Calculated properties

[DFT (r2SCAN)] Nb in Ni at 600 K: free energy of solute segregation to grain boundaries = -0.614 eV, segregation energy at the most favorable site = -0.719 eV, solute misfit volume = 6.88 Å³
[DFT (r2SCAN)] C in Ag at 900 K: free energy of solute segregation to grain boundaries = -0.119 eV, segregation energy at the most favorable site = -0.491 eV, solute misfit volume = 10.6 Å³
[DFT (r2SCAN)] N in Cu at 800 K: free energy of solute segregation to grain boundaries = -0.580 eV, segregation energy at the most favorable site = -0.872 eV, solute misfit volume = 9.88 Å³
[DFT (r2SCAN)] Cu alloyed with Cd (T = 550 K): free energy of solute segregation to grain boundaries = -0.513 eV, segregation energy at the most favorable site = -0.812 eV, solute misfit volume = 8.48 Å³
[DFT (r2SCAN)] Na in Ni at 900 K: free energy of solute segregation to grain boundaries = -0.904 eV, segregation energy at the most favorable site = -1.01 eV, solute misfit volume = 5.85 Å³
[DFT (r2SCAN)] H in Cu at 900 K: free energy of solute segregation to grain boundaries = -0.199 eV, segregation energy at the most favorable site = -0.298 eV, solute misfit volume = 2.89 Å³
[DFT (r2SCAN)] Ag alloyed with Al (T = 900 K): free energy of solute segregation to grain boundaries = -0.172 eV, segregation energy at the most favorable site = -0.236 eV, solute misfit volume = -2.46 Å³
[DFT (r2SCAN)] Cu alloyed with Rh (T = 600 K): free energy of solute segregation to grain boundaries = -0.129 eV, segregation energy at the most favorable site = -0.247 eV, solute misfit volume = 2.98 Å³
[DFT (r2SCAN)] Ir in Cu at 650 K: free energy of solute segregation to grain boundaries = -0.122 eV, segregation energy at the most favorable site = -0.261 eV, solute misfit volume = 3.79 Å³
[DFT (r2SCAN)] Ni alloyed with Cr (T = 600 K): free energy of solute segregation to grain boundaries = -0.170 eV, segregation energy at the most favorable site = -0.209 eV, solute misfit volume = 2.39 Å³
[DFT (r2SCAN)] Al alloyed with Rh (T = 700 K): free energy of solute segregation to grain boundaries = -0.490 eV, segregation energy at the most favorable site = -0.704 eV, solute misfit volume = -6.88 Å³
[DFT (r2SCAN)] Cu alloyed with Pd (T = 850 K): free energy of solute segregation to grain boundaries = -0.184 eV, segregation energy at the most favorable site = -0.374 eV, solute misfit volume = 4.03 Å³
[DFT (r2SCAN)] Ni alloyed with Br (T = 600 K): free energy of solute segregation to grain boundaries = -1.22 eV, segregation energy at the most favorable site = -1.44 eV, solute misfit volume = 8.07 Å³
[DFT (r2SCAN)] Al alloyed with Ba (T = 900 K): free energy of solute segregation to grain boundaries = -2.14 eV, segregation energy at the most favorable site = -3.55 eV, solute misfit volume = 32.8 Å³
[DFT (r2SCAN)] Cu alloyed with K (T = 600 K): free energy of solute segregation to grain boundaries = -1.81 eV, segregation energy at the most favorable site = -1.99 eV, solute misfit volume = 16.7 Å³
[DFT (r2SCAN)] Ni alloyed with V (T = 600 K): free energy of solute segregation to grain boundaries = -0.190 eV, segregation energy at the most favorable site = -0.264 eV, solute misfit volume = 1.74 Å³
[DFT (r2SCAN)] Ni alloyed with Ag (T = 400 K): free energy of solute segregation to grain boundaries = -0.641 eV, segregation energy at the most favorable site = -0.917 eV, solute misfit volume = 6.73 Å³
[DFT (r2SCAN)] Cu alloyed with Al (T = 850 K): free energy of solute segregation to grain boundaries = -0.149 eV, segregation energy at the most favorable site = -0.232 eV, solute misfit volume = 2.64 Å³
[DFT (r2SCAN)] Au in Cu at 750 K: free energy of solute segregation to grain boundaries = -0.305 eV, segregation energy at the most favorable site = -0.631 eV, solute misfit volume = 7.04 Å³
[DFT (r2SCAN)] Al alloyed with Si (T = 900 K): free energy of solute segregation to grain boundaries = -0.319 eV, segregation energy at the most favorable site = -0.355 eV, solute misfit volume = -2.28 Å³